First-principles data

1. gaseous FeF3, name: iron trifluoride: ωB97M-V//ωB97X-D3(BJ) E(cation, optimized) − E(cation, neutral geometry) -0.73 eV, negative-ion energy change on relaxing from the neutral's geometry -0.31 eV
2. gaseous Ti(SiMe3)Cl3, name: trichloro(trimethylsilyl)titanium: ωB97M-V//ωB97X-D3(BJ) energy of the rearranged cation relative to the cation at the neutral geometry -2.00 eV, negative-ion energy change on relaxing from the neutral's geometry -0.58 eV
3. gaseous MoH(CO)4, name: tetracarbonylhydridomolybdenum: ωB97M-V//ωB97X-D3(BJ) (remark: spin-contaminated) E(cation, optimized) − E(cation, neutral geometry) -0.72 eV
4. gaseous MoCp2Me, name: bis(cyclopentadienyl)(methyl)molybdenum: ωB97M-V//ωB97X-D3(BJ) (remark: a ground state's spin is unsure) E(cation, optimized) − E(cation, neutral geometry) -0.14 eV
5. gaseous In(hfac), name: (hexafluoroacetylacetonato)indium: ωB97M-V//ωB97X-D3(BJ) E(cation, optimized) − E(cation, neutral geometry) -0.67 eV, negative-ion energy change on relaxing from the neutral's geometry -0.53 eV
6. gaseous TaF5(PH3), name: pentafluoro(phosphine)tantalum: ωB97M-V//ωB97X-D3(BJ) cation relaxation energy, E(relaxed) − E(at neutral geometry), for a cation in loosely bound fragments -2.13 eV, negative-ion energy change on relaxing from the neutral's geometry -0.82 eV
7. gaseous VCl2, name: vanadium dichloride: ωB97M-V//ωB97X-D3(BJ) E(cation, optimized) − E(cation, neutral geometry) -0.29 eV, negative-ion energy change on relaxing from the neutral's geometry -0.20 eV
8. gaseous Ni(CO)2(OH2), name: aquadicarbonylnickel: ωB97M-V//ωB97X-D3(BJ) E(cation, optimized) − E(cation, neutral geometry) -0.70 eV